hybrid DFT (HSE06) predicts that the (100) surface of KPbF2Br [Cmcm] (8.9 Å film) has an electron affinity (EA) of 1.93 eV. TM gives ScAl2Si [P4/mmm] an electronic DOS in a window of about ±0.4 eV centered on the Fermi energy of 0.400 states/eV per atom. vdW-DF3-opt1 predicts that Al3GaP3Sb [Amm2] has a cell volume per atom of 22.4 Å³ per atom. PET-OMat-S (machine-learned potential) predicts that gold on the zinc site (site 2 of 3) in CaSc2Zn9 [C2/m] (1 in 27) has a substitutional energy of -0.63 eV. hybrid DFT (HSE06) gives a (100)-oriented film of Mg3Hf2TiN6 (about 13 Å thick (on the ordered crystal's own axes), with Ca for the outermost Mg) an ionisation energy of 3.22 eV. DFT (LDA) predicts that a neutral missing lanthanum atom in LaSc2NO2 [P-3m1] (54-atom cell) has an electronic DOS in a window of about ±0.4 eV centered on the Fermi energy of 0.240 states/eV per atom. TASK predicts that Li4Al2GaBSe8 [C2] (remark: doubtful) has an effective mass of electrons of 0.61 m0. PBEsol+SOC gives the (100) surface of IrCo2Pt [P4/nmm] (3.7 Å film) a work function φ of 5.22 eV.